F2 O6 Sb2 Zr1 (P-3m1, no. 164) by vdW-DF-cx → hole effective mass (harmonic mean over directions) 2.244 mₑ
Ca1 O6 S2 (R3, no. 146) by r²SCAN+D3(BJ) → minimum optical phonon frequency ω_min at the Γ point (imaginary modes negative) 96.04 cm⁻¹
Nb3 S8 W1 (R-3m, no. 166) by LDA → density of states N(E) averaged over approximately EF ± 0.4 eV 0.508 states/eV per atom
Br1 F1 I2 (C2/m, no. 12) by r²SCAN+D3(BJ) → electron band mass 0.89 mₑ
ordered CaSe0.25S0.5Te0.25 (Pmmm, no. 47) by PBEsol (remark: doubtful) → electron band mass 0.35 mₑ
Ag1 Ga1 Sc1 (P-6m2, no. 187) by PBEsol → heat of formation -0.49 eV/atom
In1 Lu1 Se2 (R3m, no. 160) by r²SCAN → heat of formation -1.43 eV/atom
ordered CdS0.4Te0.6 (I-4m2, no. 119) by Stillinger-Weber (force field) → isotropic shear modulus μ (Hill approximation) 24.67 GPa, Young's modulus (Voigt–Reuss–Hill average) 63.16 GPa, elastic modulus C11 78.75 GPa, elastic modulus C12 26.68 GPa, elastic modulus C13 35.94 GPa, elastic modulus C33 77.00 GPa